Computed values

Zr6Ge5 in Ibam, #72, isolated Cu solute atom / r²SCAN / heat of solution of Cu: 0.40 eV / heat of solution of Cu at saturation: 0.56 eV / change of volume by one atom of Cu: -6.1 Å³ / excess of the heat at saturation over that from the element: 0.16 eV
Hf3Ti3N5 in Cm, #8, isolated Cu solute atom / r²SCAN / heat of solution of Cu: 2.41 eV / heat of solution of Cu at saturation: 2.50 eV / change of volume by one atom of Cu: -1.4 Å³ / excess of the heat at saturation over that from the element: 0.09 eV
TiFeB6 in Pmn2_1, #31, isolated Cu solute atom / r²SCAN / heat of solution of Cu: 1.30 eV / heat of solution of Cu at saturation: 1.30 eV / change of volume by one atom of Cu: 0.1 Å³ / excess of the heat at saturation over that from the element: 0.00 eV
Hf2TaWC4 in P6_3/mmc, #194, isolated Cu solute atom / r²SCAN / heat of solution of Cu: 2.88 eV / heat of solution of Cu at saturation: 2.88 eV / change of volume by one atom of Cu: -1.7 Å³ / excess of the heat at saturation over that from the element: 0.00 eV
MoReB in Fmmm, dilute Cu solute / r²SCAN / heat of solution of Cu: 1.10 eV / heat of solution of Cu at saturation: 1.10 eV / change of volume by one atom of Cu: -3.0 Å³ / excess of the heat at saturation over that from the element: 0.00 eV
TaWMo in P4/nmm, #129, isolated Cu solute atom / r²SCAN / heat of solution of Cu: 1.80 eV / heat of solution of Cu at saturation: 1.80 eV / change of volume by one atom of Cu: -1.9 Å³ / excess of the heat at saturation over that from the element: 0.00 eV
Hf2Zr2NbC4N in C2/m, #12, isolated Cu solute atom / r²SCAN / heat of solution of Cu: 3.06 eV / heat of solution of Cu at saturation: 3.06 eV / change of volume by one atom of Cu: -1.1 Å³ / excess of the heat at saturation over that from the element: 0.00 eV
HfTe in P-6m2, dilute Cu solute / r²SCAN / heat of solution of Cu: 1.80 eV / heat of solution of Cu at saturation: 1.95 eV / change of volume by one atom of Cu: -5.7 Å³ / excess of the heat at saturation over that from the element: 0.15 eV
Ta2SiC3 in P-3m1, #164, isolated Cu solute atom / r²SCAN / heat of solution of Cu: 0.82 eV / heat of solution of Cu at saturation: 0.87 eV / change of volume by one atom of Cu: 5.6 Å³ / excess of the heat at saturation over that from the element: 0.05 eV
Hf10Ta6C15 in Im-3m, dilute Cu solute / r²SCAN / heat of solution of Cu: 3.04 eV / heat of solution of Cu at saturation: 3.04 eV / change of volume by one atom of Cu: 9.2 Å³ / excess of the heat at saturation over that from the element: 0.00 eV
ZnZr4N3 in P6_3/mmc, #194, isolated Cu solute atom / r²SCAN / heat of solution of Cu: 0.20 eV / heat of solution of Cu at saturation: 0.36 eV / change of volume by one atom of Cu: -2.3 Å³ / excess of the heat at saturation over that from the element: 0.16 eV
Ti2VC3 in C2/m, #12, isolated Cu solute atom / r²SCAN / heat of solution of Cu: 2.91 eV / heat of solution of Cu at saturation: 2.91 eV / change of volume by one atom of Cu: 9.3 Å³ / excess of the heat at saturation over that from the element: 0.00 eV